DFT results

Formula  Case  Functional  Remark  Result
a-InGaZnO4 model prepared by cooling at 3 K/ps  O atom (bonded to 2 In and 1 Ga at 1.88 to 2.35 Å), defect-free, melt-quenched sample 3  HSE06 on r²SCAN geometries  such values missed their lab check; a learned potential made the glass; the sign means little, as η is near 1  ¹⁷O C_Q 4.63 MHz
hydroxylated α-cristobalite SiO2(101) surface with a single-silanol density of 4.9 OH/nm²  etch step (*CH2)2(*O)SiF + HF(g) + H2O(g) → (*CH2)(*O)SiF2 + *CH3 + H2O(g) (HF breaking the Si-C back bond, with H2O as the proton's relay; CH2 in place of two of the site's O neighbours), lateral cell area of 1.63 nm²  HSE06-D3(BJ)//r²SCAN+rVV10  r2SCAN+rVV10 missed its lab check on barriers  reaction barrier with respect to the adsorbed reactant 2.31 eV; transition state energy with respect to the separated reactants 1.03 eV; reverse activation barrier relative to the adsorbed products 2.38 eV